When WSr2O5 (space group Pnma) is calculated with r2SCAN shifted to the HSE06 gap, the refractive index extrapolated to infinite wavelength is 2.04, the electronic part of the relative permittivity (ε_el) is 4.18, the refractive index at 589 nm is 2.10, the double refraction at long wavelengths is 0.034, the Δn at 589 nm is 0.039 and the Abbe no. is 28. We ran r2SCAN shifted to the HSE06 gap on AlNiZrLi (space group F-43m) and found that its coefficient of direct absorption for 589 nm light is 63 per μm and its theoretical maximum power conversion efficiency of a 0.5 μm thick solar cell from direct absorption is 26.0 %. When Ga3Pd (space group Pnma) is calculated with DFT (r2SCAN), the ΔH_f is -0.3 eV/atom. When BaNa2S2 (space group P-3m1) is calculated with r2SCAN+SOC, the spin-orbit split-off energy is 0.10 eV, the spin splitting of the valence band is 0.00 meV, the valence-band linear Rashba/Dresselhaus spin-splitting coefficient is 0.00 eV Å, the conduction-band spin splitting is 0.00 meV and the conduction-band spin-splitting constant α is 0.00 eV Å. We ran DFT (r2SCAN) on VNbCaO6 (space group P-31c) and found that its ratio of bulk to shear moduli (K/G) is 2.29, its longitudinal acoustic velocity is 6.70 km s⁻¹, its transverse sound velocity is 3.52 km s⁻¹, its mean sound speed is 3.94 km s⁻¹, its θ_Debye is 506 K and its glass limit of κ_lat is 1.4 W/m-K. We ran hybrid DFT (HSE06) on SnCrIn2Br6 (space group P-1) and found that its calculated direct gap E_g^dir is 2.74 eV and its calculated energy gap including spin-orbit interaction is 2.68 eV. When BaLa2IrO8 (space group P2/m) is calculated with DFT (r2SCAN), the effective mass of electrons is 11.00 m_0. When AlAuCa4 (space group P2_1/m) is calculated with DFT (r2SCAN), the imaginary part of the dielectric constant due to interband transitions at 3 eV is 3.8 and the imaginary part of the dielectric constant due to interband transitions at 5 eV is 4.0.